Computed values

Within HSE06, SrPrInS4 (space group Pnma) (remark: 4f levels left out) is found to have a calculated energy band gap of 2.66 eV.

Within r²SCAN, YPtAs (space group P-6m2) is found to have a bulk modulus of 121 GPa.